Calculated properties

| crystal | case | method | remark | ν̃_harm [cm-1] |
|---|---|---|---|---|
| low-cristobalite SiO2(101) (NH2 coverage: 4.9 nm⁻²) | band of the bend of NH bonded to two Si (one mode per cell) at the reacting site after the step N-H* + SiMe3(NMe2) → N-SiMe3* + HNMe2, slab model with a cell area of 1.6 nm² | DFT-PBEsol | such values missed their lab check in r2SCAN+rVV10; one of several forms of this termination; the product may have lower forms | 1214 |
| otherwise hydrogen-saturated 2×1 silicon (001) surface | band of the antisymmetric Si-H stretch of SiH2 bonded to two Si (one mode per cell) at the reacting site after the step Si2H6(g) → Si2H5* + H* (at the two atoms of one dimer (bare Si and bare Si)), slab model with a cell area of 2.4 nm² | rev-vdW-DF2 | the product may have lower forms | 2117 |